{"compound": "V_O+H near the SiO2/4H-SiC polar-face interfaces", "system": "0.7 Å into the amorphous SiO2 from interface 2, the C face, (000-1), of 4H-SiC against SiO2", "method": "r2SCAN", "remark": "one site in one model; shallow levels aren't counted", "most stable defect charge state at the valence-band edge of 4H-SiC [e]": 1, "most stable charge state when EF lies at the CBM of 4H-SiC [e]": -1}